Calculated properties

Crystal; Symmetry; Case; Method; Remark; Result
amorphous In-Ga-Zn-O (In:Ga:Zn = 2:1:3); -; "O atom (of a hydroxyl; neighbours In at 2.12 Å (which has 4 O), In at 2.32 Å (5 O), In at 2.60 Å (6 O); H at 0.973 Å; 0.97 Å from the defect) at interstitial H (charge +1; as a hydroxyl; nearest metals In at 2.5 Å, In at 2.7 Å, In at 2.8 Å, Zn at 2.9 Å and Zn at 3.1 Å), 1 eV broadening, energy scale calibrated to ZnO's measured peak"; r2SCAN with half a core hole; "such values missed their lab check; a learned potential made the glass"; "onset energy of the oxygen K-edge NEXAFS spectrum at the 0.25 Mb level 532.96 eV; absorption-weighted mean photon energy ⟨E⟩ at the O K edge from 528 to 548 eV 539.47 eV; location of the 1st of 2 maxima in the O K-edge absorption cross-section 536.4 eV; photon energy of O K-edge absorption peak 2 of 2 539.6 eV"
a free-standing (101) film of 8 cation layers cut from polar orthorhombic (Pca21) ZrO2; -; polar axis c, with 1 × (O added as a peroxide) on each face per 37 Å² cell; r2SCAN+rVV10; "not checked against measurements; it may have no barrier to the lower form; only metastable"; cation layer 7–8 spacing (numbering from the +P face) 1.620 Å
clean tetragonal W₂N(001) with the β-Mo₂N structure; -; ordered monolayer of the amine C8H19N (R-NH2 → RNH2*, R = octyl), 3.64 molecules per nm², 2 per cell; rev-vdW-DF2; -; "number of gauche defects in the chains 0 per cell; avg. no. of bonds to substrate 1 per molecule; average length of the bonds between the molecule's nitrogen and surface tungsten 2.27 Å"
amorphous Ga-Zn oxide (Ga:Zn = 5:1); -; "O atom (bonded to 2 Ga and 1 Zn; 3.32 Å from the defect) at an O vacancy holding one H (charge +1; as H on metal; the missing O was bonded to 3 Ga; nearest metals Ga at 1.6 Å, Ga at 2.0 Å, Ga at 3.0 Å, Ga at 3.1 Å and Zn at 3.3 Å)"; LAK on r2SCAN geometries; "such values missed their lab check; a learned potential made the glass; includes a lasting rearrangement of the glass"; C_Q(¹⁷O) 5.00 MHz
reaction Co(CH3CH(CH2)NC(CH3)NCH(CH3)CH3)* → Co* + CH3CH(CH2)NC(CH3)NCH(CH3)CH3* on Co/Si-terminated CoSi(100) precovered with 15.4 Si per nm²; -; 1.56 nm² cell; rev-vdW-DF2; "this method missed its lab check on clean surfaces' barriers; the surface itself rearranges; the layer is metastable; it binds differently on the clean surface; the clean surface's cell may differ in width"; coverage-induced shift of the transition-state energy from its clean-surface value, both relative to the gas phase -1.06 eV
CdTe; -; C substitutional on Cd; DD-RSH-CAM; -; "highest thermodynamically stable charge state 2 e; lowest stable defect charge state 0.00 e"
amorphous In-Ga-Zn-O (In:Ga:Zn = 1:3:6); -; "O atom (neighbours Zn at 1.87 Å (which has 4 O), Zn at 1.90 Å (4 O), Zn at 1.93 Å (4 O); 2.41 Å from the defect) at an O vacancy holding one H (charge +1; as H on metal; the missing O was bonded to 1 Ga and 3 Zn; nearest metals Zn at 1.7 Å, Zn at 2.1 Å, Ga at 2.7 Å, Zn at 2.7 Å and Ga at 3.5 Å)"; HSE06 on r2SCAN geometries; "such values missed their lab check; a learned potential made the glass"; "C_Q(¹⁷O) 2.74 MHz; asymmetry ηQ of the quadrupole coupling tensor 0.30"
cleavage of the Si-C bond of SiF₃-CH₂OH by water in aqueous solution, with SiF₃-CH₂OH as a cluster model of a low-k film as made or after a plasma; -; 3 further explicit waters, in pure water, associative path; ωB97M-V/SMD//B3LYP-D4; this method missed its lab check; "electronic energy ΔE of the prereaction complex referenced to the free reactants -28.0 kJ/mol; electronic energy of the first saddle point (Si–O bond making with H transfer) relative to the separated-reactant asymptote 2.3 kJ/mol; electronic energy of the intermediate adduct with respect to the isolated reactants -54.2 kJ/mol; electronic energy of the second transition state relative to the separated reactants (Si-O forms, Si-C breaks and H transfer) 84.4 kJ/mol; product complex (PC) electronic energy relative to infinitely separated reactants -157.3 kJ/mol"
Co; Fm3̄m; in tension along [110], other stresses relaxed; RPBE; "the same calculation in PBEsol missed its lab check; in PBEsol an instability sets in before the peak"; ideal tensile strength σ_ideal at the first Cauchy stress maximum 9.34 GPa
TaN; P6̄2m; ε-phase structure, in tension along [2-1-10], other stresses relaxed; r²SCAN; -; "volume strain εV in tension at ε = 1% 0.5 %; volume strain εV in tension at ε = 2.5% 1.3 %; volume strain εV in tension at ε = 5% 2.6 %; volume strain εV in tension at ε = 7.5% 4.0 %; volume strain εV in tension at ε = 10% 5.4 %; volume strain εV in tension at ε = 12.5% 6.8 %"
N_O point defect close to the interface of amorphous HfO₂ on amorphous In₃GaZn₂O₈; -; 0.5 Å into the amorphous In3GaZn2O8 from interface 1, at a site bonded to 1 Ga + 1 Hf + 1 Zn; HSE06; "one site in one model; a metastable level; the glass itself may hold the carrier; includes a wider rearrangement of the stack; not converged with the cell's size; its depth differs with its charge; this method missed its lab check; includes rebonding"; "vertical transition level relative to the a-In₃GaZn₂O₈ valence band maximum, q = +4 → +5 0.36 eV; reorganisation energy released in charge state +5 after vertical charge transition from +4 1.67 eV; ΔQ between the relaxed geometries of charge states +5 and +4 5.8 amu^½ Å"
θ-Al₂O₃; C2/m; Hf substitutional on Al paired with a F substitutional on O, charge -1, spin 1/2, on the O site with 3 Al at a mean 1.83 Å and the Al site with 6 O at a mean 1.93 Å, about C1 symmetry, nucleus: Al with 5 O at 1.85 to 2.03 Å, 2.86 Å from the atom with the most spin; r2SCAN on HSE06 geometries; the isotropic part lacks core polarization; "²⁷Al isotropic hyperfine coupling constant 276 MHz; axial part b of the aluminum-27 hyperfine interaction (A∥ = A_iso + 2b) 15.2 MHz"
MgCp2 adsorbed on bare monoclinic HfO2(-111); -; coverage 0.76 per nm², intact; r2SCAN+rVV10; "not checked against measurements; partly dissociated, with a bond stretched by over 18%"; adsorption energy (negative if bound) -2.56 eV
Rh₂Si; Pnma; Co2Si-type structure, axes b < a < c, in tension along [001], other stresses relaxed; RPBE; -; "true tensile stress σ at ε = 1% 1.45 GPa; true tensile stress σ at ε = 2.5% 3.44 GPa; true tensile stress σ at ε = 5% 6.30 GPa; true tensile stress σ at ε = 7.5% 8.35 GPa; true tensile stress σ at ε = 10% 9.36 GPa; true tensile stress σ at ε = 12.5% 9.51 GPa"
InGaZnO4 (R3m) with Hf on 4% of the In sites (4.9×10²⁰ cm⁻³); -; crystal with Ga and Zn in separate layers, periodic array of neutral dopants, at the undoped r2SCAN lattice, site symmetry 3m; r²SCAN; "not checked against measurements; another form is close in energy, and other methods may prefer it"; "mean nearest-neighbour distance of hafnium 2.103 Å; minimum nearest-neighbor bond length d_min of Hf 2.103 Å; longest first-neighbour distance around the hafnium atom 2.104 Å; Hf off-center displacement 0.06 Å; ⟨dNN⟩ of the replaced atom in the pure host 2.188 Å; average linear lattice strain if the cell were allowed to relax 0.061 %"
the first transition state in the aqueous cleavage of the Si-N bond of SiF3-NHCH3 (a cluster model of SiCN) by HF; -; "3 further explicit waters, etchant at 1 mol/L, associative path; at this point: Si-F forms and 2 H transfers"; B3LYP-D4/C-PCM; -; "Si–N_LG distance (LG: leaving group) 1.688 Å; magnitude of the imaginary vibrational frequency 156 cm-1; d(Si–F) of the forming bond 2.343 Å; forming bond–leaving group bond angle 80 °"
surface step MoCl₄* + SiH₃* → MoCl₃* + SiH₃Cl* on the silicon-terminated (110) face of Mo₅Si₃; -; -; harmonic transition-state theory on RPBE//rev-vdW-DF2; "the barrier may be far too high, as the path may not begin at the reactant's lowest pose; the path may not begin at the reactant's pose"; log10 of the site-normalized backward rate constant in s⁻¹ at unit coverages, 300 °C -3.8
InP; -; P-on-In antisite defect paired with an O substitutional on P, charge +1, C3v symmetry, local vibrational mode: the 2nd highest of 7 found about its light atoms, 2-fold degenerate; HSE06 at r2SCAN's lattice; further local modes may be missing; vibrational wavenumber in the harmonic approximation using a cell with 64 sites and a single k point 403 cm-1
an N vacancy with added H near the interface of Si3N4 on the polar faces of GaN; -; 6.0 Å into the GaN from interface 2, the N face, (000-1), of GaN against Si3N4; HSE06; "one site in one model; the passivant doesn't stay bonded at the defect"; "net spin magnetic moment in charge state +2 0.00 Bohr magnetons; IAO partial charge on H (charge state +2) -0.17 e"
reaction Rh(acac)(cod)* → Rh(acac)* + cod* on Rh(111) precovered with 7.6 O per nm²; -; 1.57 nm² cell, acac: acetylacetonate, cod: 1,5-cyclooctadiene; optB88-vdW//rev-vdW-DF2; "the same calculation in rev-vdW-DF2 missed its lab check on clean surfaces' barriers; the layer has a lower arrangement that the search missed; the layer rearranges into a higher form than its reference, and a lower one may exist; the search may have missed a lower arrangement of the layer; the clean surface's value is doubtful; only an estimate, as no saddle converged"; coverage-induced shift of the transition-state energy from its clean-surface value, both relative to the gas phase 0.42 eV
CH₃OH* dissociation into CH₃* and OH* on Ir(111) with 3.9 preadsorbed CO per nm²; -; 1.03 nm² cell; harmonic transition-state theory on RPBE//rev-vdW-DF2; -; "log10 of the site-normalized backward rate constant in s⁻¹ at unit coverages, 300 °C -2.7; common logarithm of the reaction probability per surface collision from the gas phase at 300 °C, layer blocking not included -24.0"
nitrogen diffusion along the Σ5 (210)[001] symmetric tilt grain boundary in fcc gold; -; -; r²SCAN; this method missed its lab check; diffusion activation energy along [001], including any defect formation 0.52 eV
O vacancy with added N near the amorphous HfO₂/amorphous SiO₂ interface; -; 0.3 Å into the amorphous HfO2 from interface 1; r²SCAN; "one site in one model; not checked against measurements"; "binding energy with respect to atomic N (positive = exothermic binding), q = +1 → +1 4.12 eV; binding energy with respect to atomic N (positive = exothermic binding), q = 0 → 0 5.07 eV; energy released on binding a free N atom, with the Fermi level at the conduction-band minimum of amorphous HfO₂ 8.69 eV"
substitutional C on an O site with added H near the amorphous HfO₂/amorphous InGaZnO₄ interface; -; 3.1 Å into the amorphous InGaZnO4 from interface 1; HSE06; "one site in one model; its depth differs with its charge"; "net spin magnetic moment in charge state +2 1 Bohr magnetons; maximum Hirshfeld spin moment on a single atom (C), charge state +2 0.55 Bohr magnetons"
Ni(111) at a terrace loading of 1.2 F/nm²; -; etch step *Ni + *F → NiF(g) (the Ni is an adatom, and takes F from the terrace), 0.83 nm² cell; transition-state theory on RPBE//r2SCAN+rVV10; "not checked against measurements; a higher saddle may lie on the way; the products lie above the transition state"; "decimal logarithm of the rate constant for surmounting the barrier (s⁻¹) at T = 25 °C 8.7; decimal logarithm of the rate constant for surmounting the barrier (s⁻¹) at T = 250 °C 10.5; decimal logarithm of the rate constant for surmounting the barrier (s⁻¹) at T = 600 °C 11.5"
H split-off from the Ru(C₆H₆)(chd) adsorbate, leaving Ru(cyclo[CCHCHCHCHCH])(chd)* and H*, on Ru(101̄5) precoated with 5.9 CO per square nanometre; -; 1.69 nm² cell, chd: 1,3-cyclohexadiene; optB88-vdW//rev-vdW-DF2; "the same calculation in rev-vdW-DF2 missed its lab check on clean surfaces' barriers; an adsorbate's ring lies on the surface, and has nearly left its metal"; activation energy from the adsorbed reactant 0.65 eV
gas-phase dissociative ionization e⁻ + BCl2(hmds) → BCl(hmds) + Cl⁺ + 2 e⁻; -; hmds: bis(trimethylsilyl)amido; B2GP-PLYP-D3(BJ)//ωB97X-D3(BJ); not checked against measurements; reaction threshold energy from thermochemistry at 0 K 17.77 eV
the product complex of the gas-phase protolysis AlCl2F + HF → AlClF2 + HCl; -; singlet; ωB97X-D3(BJ); -; "ΔS(298 K, 1 bar) relative to separated reactants -112.2 J/(mol K); sum of Hirshfeld atomic charges Σq over the fragment from reactant 1 0.13 e"
hexagonal La₂O₃; -; vacant O site paired with a Sr substitutional on La, charge -1, on the O site with 6 La at 2.73 Å, atom: O with 3 La at 2.33 to 2.40 Å and 1 Sr at 2.45 Å, 2.4 Å from the defect; PBEsol ΔSCF on r2SCAN geometries; such values missed their lab check; "O 1s BE shift referenced to the same crystallographic site in the pristine host -0.31 eV; O 1s BE shift referenced to the mean over O sites in the pristine host -0.19 eV"
Si0.5Ge0.5(100)-(2×1), with one H on each dimer atom; -; band of the symmetric N-C stretch of CH3 bonded to N (3 modes per cell) at the reacting site after the step Si-H* + Hf(NMe2)4 → Si-Hf(NMe2)3* + HNMe2, 1.2 nm² cell; r2SCAN+rVV10; "one random arrangement of the alloy; the product may have lower forms"; "lowest harmonic frequency in the band 956 cm-1; ν̃_harm of the band's highest-wavenumber component 971 cm-1; harmonic vibrational frequency for an electric field normal to the surface 965 cm-1; IR frequency in the harmonic approximation, with the E-field along the surface 959 cm-1"
bare (111) surface of cubic bixbyite In₂O₃; -; "C atom (bonded to H and 2 C; one of 3 alike) of intact adsorbed pyridine, coverage 0.56 per nm²"; PBEsol ΔSCF on r2SCAN+rVV10 geometries; -; C 1s BE (vs. E_vac of the adsorbate-free surface, one-point calibration to experiment) 290.81 eV
Ge–H bond oxidation in Ge(GeH₃)(OH)₂-H (germanium cluster model) by aqueous H₂O₂; -; 3 further explicit waters, etchant at 1 mol/L, an alternative to the lowest path found, one-step oxidation; LC-ωPBE-D3(BJ)/SMD//B3LYP-D4; "this method missed its lab check; ωB97M-V's barriers for Ge and SiGe are far above those from measured etch rates"; Δ‡G at 25 °C (greatest increase from the reactants or any preceding local minimum) 188.0 kJ/mol